- CaPtBi2 (P4/nmm): r2SCAN+rVV10 states at the Fermi level 0.41 per eV per atom
- Zr5Rh4Zn (P4/mmm): r2SCAN meta-GGA elastic constant (C11) 209 GPa, elastic constant (C12) 153 GPa, elastic constant (C13) 126 GPa, elastic constant (C33) 210 GPa, elastic constant (C44) 39.9 GPa, elastic constant (C66) 45.8 GPa
- Y3ZrSb5 (P63/mcm): r2SCAN+rVV10 volume 26 Å³ per atom
- Cu2GaAlS4 (I-4): r2SCAN shifted to the HSE06 gap refractive index at 589 nm (across c) 2.62, refractive index at 589 nm (along c) 2.61
- ScIn2Ga (P4/mmm): r2SCAN meta-GGA electrons per atom (filled shells, Ga 4s) 1.2, band centre from the Fermi level (filled shells, Ga 4s) -5.98 eV, electrons per atom (filled shells, Ga 4p) 2.1, band centre from the Fermi level (filled shells, Ga 4p) -3.31 eV
- BiSb3Se6 (P21/m): r2SCAN+rVV10 electrons per atom (filled shells, Se 4p) 4.5, band centre from the valence band top (filled shells, Se 4p) -2.81 eV
- Ir5In7 (I4mm): r2SCAN meta-GGA resistivity times mean free path along worst axis 41.2 ×10⁻¹⁶ Ω m²
- Cs2TlSn2Br7 (I4/mmm): r2SCAN+rVV10 energy of formation -1.2 eV per atom
- Sc2Cr2C3 (C2/m): r2SCAN meta-GGA volume 12 Å³ per atom
- HfPd14Zn (P4/mmm): r2SCAN meta-GGA reflectance (450 nm) 57 %, reflectance (550 nm) 61 %, reflectance (633 nm) 66 %, reflectance (650 nm) 66 %
- LaScIn6 (P4/mmm): r2SCAN meta-GGA shear modulus 27.9 GPa, Young's modulus 72.4 GPa, Poisson ratio 0.30, density 7.28 g/cm³, hydrostatic bulk modulus 59.0 GPa, universal anisotropy index 0.03
- Tl2WBr4Cl2 (C2/m): r2SCAN+U+rVV10 electron density of states mass 2.3 m_e, effective density of conduction states at 300 K 8.6e+19 per cm³, distance to the next conduction band of its spin 1.03 eV, hole mass 1.7 m_e, hole density of states mass 2.6 m_e, effective density of valence states at 300 K 1.1e+20 per cm³
- Y3Au8Al3 (C2/m): r2SCAN meta-GGA volume 20 Å³ per atom
- Ba2Pt4AgIn3 (P-4m2): r2SCAN meta-GGA states at the Fermi level 0.47 per eV per atom
- Au2Cl13 (P-1): r2SCAN+rVV10 calculated band gap with spin-orbit coupling 0.00 eV
- Cs2PtCl4F2 (I4/mmm): r2SCAN+rVV10 shifted to the HSE06 gap refractive index at 589 nm (across c) 1.91, refractive index at 589 nm (along c) 1.71
- ScNb3In2C2 (P3m1): r2SCAN meta-GGA (remark: metallic, and in good metals electrons carry most of the heat) bulk over shear modulus 1.48, longitudinal sound speed 6.17 km/s, transverse sound speed 3.68 km/s, mean sound speed 4.07 km/s, Debye temperature 479 K, minimum lattice thermal conductivity 1.2 W/(m K)
- La8MgAl2 (Immm): r2SCAN meta-GGA reflectance (450 nm) 65 %, reflectance (550 nm) 68 %, reflectance (633 nm) 68 %, reflectance (650 nm) 67 %
- YOAt (P4/nmm): r2SCAN shifted to the HSE06 gap with spin–orbit coupling refractive index at long wavelengths 2.29, electronic permittivity 5.24, refractive index at 589 nm 2.41, birefringence at long wavelengths 0.169, birefringence at 589 nm 0.215, Abbe number 14
- Na2PtO2 (Immm): r2SCAN meta-GGA mean Bader charge (Na) 0.86 e, mean Bader charge (Pt) 0.57 e, mean Bader charge (O) -1.15 e
- elpasolite Rb2KYF6 (Fm-3m): r2SCAN meta-GGA mean Bader basin volume (Rb) 29.6 Å³, mean Bader basin volume (K) 17.6 Å³, mean Bader basin volume (Y) 12.0 Å³, mean Bader basin volume (F) 18.8 Å³
- ThNi2H2 (P6/mmm): r2SCAN meta-GGA mean Bader charge (Th) 1.74 e, mean Bader charge (Ni) -0.46 e, mean Bader charge (H) -0.41 e
- Mg3AuGa (C2/m): r2SCAN meta-GGA calculated band gap 0.0 eV
- Y2Cr4Ga3N3 (C2/c): r2SCAN meta-GGA electron mass (along c) 0.83 m_e, electron mass (normal to the bc plane) 1.6 m_e, electron mass (along b) 1.6 m_e